Formula  Case  Method  Remark  ¹⁷O quadrupolar coupling constant C_Q [MHz]  Electric-field-gradient (EFG) asymmetry η
amorphous InGaZnO4 with a low mass density of 5.53 g cm⁻³  O atom (bonded to 1 In, 2 Ga and 1 Zn; 2.29 Å from the defect) at interstitial H (charge -1; as a hydroxyl; nearest metals Zn at 2.5 Å, Ga at 2.6 Å, In at 2.7 Å, Zn at 2.8 Å and Ga at 3.0 Å)  r²SCAN  such values missed their lab check; a learned potential made the glass; the structure isn't a minimum in HSE06; metals trap two of the electrons, and in HSE06 such forms are almost never as stable as charge +1; includes a lasting rearrangement of the glass  -2.14  0.77